{"compound": "B2 PtSc", "method": "PBE", "isotropic aggregate VP [km/s]": 4.190, "isotropic aggregate VS [km/s]": 1.988, "ΘD (elastic) [K]": 253.9, "lab value": "Debye temperature = 227 K (CsCl type, calorimetric, extrapolated to 0 K)"}